First-principles data

neodymium indate (NdInO3) (P6_3cm, #185), gap: G0W0 | G0W0 from r2SCAN (remark: 4f levels left out) | calculated least direct gap by G0W0, before the exciton: 4.22 eV
ordered InAs0.6P0.4 (Imm2, #44) | AMSET (on HSE06's bands) | mobility of electrons in the photodiode: 5567.1 cm²/(V s) | mobility of holes in the photodiode: 207.7 cm²/(V s)